ordered TiSi₀.₅Ge₁.₅ [Amm2, orthorhombic] by SCAN -> ΔEf -0.30 eV/atom
Ru3Co2Al5 [P4/mmm] by DFT (r2SCAN) -> ΔEf -0.63 eV/atom
Al₄Mn₄Si₃Ge [I4mm, tetragonal] by DFT (r2SCAN) -> ΔEf -0.27 eV/atom
TiLi₄S₄ [I4̄2m, tetragonal] by PBEsol+SOC -> ΔEf -1.34 eV/atom
InHgCuTe₃ [Cm, monoclinic] by DFT (LDA) (remark: doubtful: it includes the strain energy of another functional's geometry) -> ΔEf -0.18 eV/atom
AlCuPd₂ [I4/mmm, tetragonal] by DFT (r2SCAN) -> ΔEf -0.65 eV/atom
Zn₂CdTe₃ [Cc, monoclinic] by DFT (LDA) (remark: doubtful: it includes the strain energy of another functional's geometry) -> ΔEf -0.36 eV/atom
bismuth(III) selenide [P3̄m1, trigonal] by DFT (LDA) -> ΔEf -0.35 eV/atom; vs experimental value: Bi2Se3 (R-3m): formation enthalpy -145.5 kJ/mol (298.15 K)